sapphire (Al2O3), defect pair of C substituting for O and Zn substituting for Al, charge -1, spin 1, about C1 symmetry, nucleus: Al with 5 O at 1.86 to 1.99 Å and 1 C at 1.94 Å, 1.94 Å from the atom with the most spin
functional: HSE06
remark: the isotropic part lacks core polarization
²⁷Al isotropic hyperfine coupling constant: 29.3 MHz
b(²⁷Al) = (A∥ − A_iso)/2: 5.20 MHz

w-AlN, defect pair of Be substituting for Al and Hf substituting for Al, charge -1, spin 1/2, about C1 symmetry, nucleus: Al with 4 N at 1.87 to 1.90 Å, 5.36 Å from the atom with the most spin
functional: PBEsol on HSE06 geometries
remark: the isotropic part lacks core polarization
²⁷Al isotropic hyperfine coupling constant: 24.8 MHz
b(²⁷Al) = (A∥ − A_iso)/2: 0.74 MHz